[r²SCAN] (11-22)-oriented ScHf3 surface (space group P63/mmc, no. 194): workfunction = 3.3 eV
[r2SCAN+rVV10] LaSnO (space group P4/nmm), (102) surface: workfunction = 3.0 eV
[r²SCAN] Ag3Al (space group P63/mmc), (11-20) surface: workfunction = 4.4 eV
[r²SCAN] (310)-oriented V8N surface (space group P42/mnm, no. 136): workfunction = 4.2 eV
[r2SCAN+rVV10] (102)-oriented Tm2Hg surface (space group I4/mmm, no. 139): workfunction = 3.6 eV
[r2SCAN+rVV10] V5Cr (space group Cmmm), (150) surface: workfunction = 3.9 eV
[GGA-PBEsol] (310)-oriented Nd2Rh3Al9 surface (space group Cmcm, no. 63): workfunction = 3.5 eV
[r2SCAN+rVV10] (201)-oriented PdInSn2 surface (space group Cmce, no. 64): workfunction = 4.4 eV
[r²SCAN] (331)-oriented Sr2Ir surface (space group Fm-3m, no. 225): workfunction = 2.6 eV
[GGA-PBEsol] (012)-oriented Ag3Au2Sn surface (space group Fddd, no. 70): workfunction = 4.7 eV
[r2SCAN+rVV10] (221)-oriented NaIn2Ga surface (space group P4/mmm, no. 123): workfunction = 3.4 eV
[r2SCAN+rVV10] HoZnIn5 (space group P4/mmm), (111) surface: workfunction = 4.0 eV